First-principles data

compound  symmetry  case  method  Zn–O nearest-neighbour bond length for charge +2 [Å]  Zn–O nearest-neighbour bond length for charge +1 [Å]  Zn–O nearest-neighbour bond length for charge 0 [Å]  Zn–O nearest-neighbour bond length for charge -1 [Å]
rhombohedral LaAlO3  R-3c  interstitial Zn  DD-RSH-CAM  1.92  1.96  2.01  2.11